PBEsol gives SrAg4AsBi (R3m) (on the lattice of SrAg4SbBi) a density of states within about 0.2 eV of the Fermi level of 0.173 states/eV per atom.

r2SCAN predicts that ilmenite-type silver bismuthate (remark: doubtful) has a density of states within about 0.2 eV of the Fermi level of 0.155 states/eV per atom.